First-principles data

Compound & Case & Theory & Remark & Shortest N–Al bond length [Å] & Longest N-Al bond distance [Å] & Length of the N-Ti bond to the adsorbed species [Å] \\
\hline
bare AlN (10-10) substrate & surface N atom (bonded to 3 Al, and to Ti of the adsorbate; 0.2 Å above the adsorbate-free surface's top heavy atom) beside the adsorbed product of the step Ti(NMe2)4 → Ti(NMe2)3* + NMe2*, surface coverage 1.08 nm⁻² & r2SCAN+rVV10 & the product may have lower forms & 1.92 & 2.05 & 2.05 \\